Simulation summary

formula  space group  case  measured  functional  remark  result
hexagonal ZnSe  -  +1.5% biaxial strain in the (0001) plane  unstrained ZnSe (zincblende, F-43m): hole mass 0.6 m_e  PBE  -  m_h* (harmonic average over directions) 0.219 m₀; strain energy 4.163 meV atom⁻¹; half-trace of the in-plane stress tensor (compression negative) 1.627 GPa
Cs3Cl2Br  P-6m2  -  -  r2SCAN  doubtful  m_h* (harmonic average over directions) 4.485 m₀
CsGeI3  P4/mbm  -  -  PBEsol  -  m_h* (harmonic average over directions) 0.071 m₀
LaOI  P4/nmm, tetragonal  -  -  r2SCAN  -  m_h* (harmonic average over directions) 0.716 m₀